DFT results

TiO2:Bi,Ta (rutile, 1 Bi_Ti + 1 Ta_Ti in 8 f.u.), most stable ordering identified (Cm), optimized at zero stress, undistorted rutile axes labeled so that a ≤ b / r²SCAN+rVV10 (remark: not checked against measurements; the cell is polar, so this may be a frozen ferroelectric's response; undoped rutile TiO2 comes out much too soft; includes local shifts around the defects) / ionic polarisation using formal charges 18.0 μC/cm2
perovskite SrTiO3 with 1 Sr replaced by Mg in a supercell of 8 formula units, stress-free, space group Amm2, pseudocubic axes a ≤ b ≤ c / PBEsol (remark: not checked against measurements; the cell is polar, so this may be a frozen ferroelectric's response; omits the quantum motion that keeps real SrTiO3 non-polar; includes local shifts around the defects) / ionic polarisation using formal charges 29.8 μC/cm2
perovskite-type BaTiO3, (111) film clamped to the lattice of SrRuO3, space group R3m, pseudocubic axes a ≤ b ≤ c / LDA (remark: not checked against measurements; the cell is polar, so this may be a frozen ferroelectric's response) / ionic polarisation using formal charges 11.4 μC/cm2
perovskite SrTiO3 with 1 Ti replaced by Zr in a supercell of 4 formula units, (001) epitaxial film at a biaxial misfit strain of +2%, P1 phase, pseudocubic axes chosen so that a ≤ b / r²SCAN+rVV10 (remark: not checked against measurements; for one orientation of the dopants; the cell is polar, so this may be a frozen ferroelectric's response; omits the quantum motion that keeps real SrTiO3 non-polar; includes local shifts around the defects) / ionic polarisation using formal charges 21.8 μC/cm2